We ran DFT-LDA on ordered Ge0.25Si0.75O2 (space group No. 5) and found that its CBM effective mass is 0.60 m_e. When In2TeSe (space group R3m) (-3% biaxial strain in the (0001) plane) is calculated with PBE+D3(BJ), the CBM effective mass is 0.08 m_e. We ran DFT (PBE) on Ga2YBN4 (space group No. 6) (in the unit cell of ScGa2BN4) and found that its CBM effective mass is 0.30 m_e. When Zn5MgO6 (space group No. 156) (uniaxially strained by +1.5% along [1-100]) is calculated with DFT (PBEsol), the CBM effective mass is 0.18 m_e. We ran DFT-LDA on AlGa2ScO6 (space group No. 8) (under biaxial strain of +3% in the (001) plane) and found that its CBM effective mass is 0.35 m_e. We ran rev-vdW-DF2 on SnHfO3 (space group R-3) (-1.5% biaxial strain in the (0001) plane) and found that its CBM effective mass is 0.97 m_e. We ran r2SCAN meta-GGA on BaCaTi2O6 (space group P4/mmm) and found that its CBM effective mass is 0.62 m_e. When In4SeS3 (space group P-3m1) (P-3m1 order with 17% unlike pairs) is calculated with r²SCAN+D3(BJ), the CBM effective mass is 0.17 m_e. When Bi2Mg2Ca (space group No. 164) (uniaxial [0001] strain of +3%, laterally clamped) is calculated with DFT-LDA, the CBM effective mass is 0.04 m_e. When ferroelectric NaNO2 (uniaxial [010] strain of +2%, laterally clamped) is calculated with SCAN, the CBM effective mass is 3.12 m_e. We ran DFT (PBEsol) on HfGeSi4N8 (space group No. 6) (under biaxial strain of +2.4% in the (001) plane, other dimensions fixed) and found that its CBM effective mass is 0.51 m_e. When TiSiC2 (space group No. 156) is calculated with DFT (PBE), the CBM effective mass is 0.75 m_e. We ran DFT-LDA on In2Ga3Al3N8 (space group Pm) (+1% biaxial strain in the (100) plane, other dimensions held) and found that its CBM effective mass is 0.18 m_e. When Ga5P2As2Sb (space group No. 8) (under biaxial strain of -3% in the (001) plane) is calculated with PBEsol+D3(BJ), the CBM effective mass is 0.15 m_e. When Zr2SrBaO6 (space group No. 25) (uniaxially strained by +2.4% along [001]) is calculated with LAK, the CBM effective mass is 0.64 m_e. When Ge5Si9 (space group No. 160) (uniaxially strained by -1.5% along [0001]) is calculated with DFT (PBE), the CBM effective mass is 0.27 m_e. When Ta3VO10 (space group Pm) (+3.6% biaxial strain in the (001) plane, other dimensions held) is calculated with vdW-DF-cx (remark: doubtful), the CBM effective mass is 3.56 m_e. When LaSb5O12 (space group No. 166) (under biaxial strain of +2.4% in the (0001) plane, other dimensions fixed) is calculated with revPBE, the CBM effective mass is 1.21 m_e. When AlGa3B2N6 (space group No. 8) is calculated with DFT (PBEsol), the CBM effective mass is 0.39 m_e. We ran DFT (PBE) on TiHfPbSrO6 (space group No. 25) (uniaxially strained by -3.6% along [100]) and found that its CBM effective mass is 0.85 m_e. When alpha-MgH2 (space group P42/mnm) (at 4 GPa) is calculated with DFT (PBE), the CBM effective mass is 0.50 m_e. We ran DFT (PBEsol) on SnO2 (space group No. 181) and found that its CBM effective mass is 0.36 m_e. Measurements on SnO2 (P42/mnm) find an electron mass of 0.3 m_e (density-of-states). When WO3 (space group Pm-3m) (-0.75% biaxial strain in the (110) plane) is calculated with rVV10 (remark: doubtful), the CBM effective mass is 0.25 m_e. Experimentally, unstrained WO3 (P21/c) has an electron mass of 0.9 m_e (298 K, approximate value). When Na3BN2 (space group P21/c) (-1.6% biaxial strain in the (100) plane) is calculated with r2SCAN meta-GGA, the CBM effective mass is 0.46 m_e.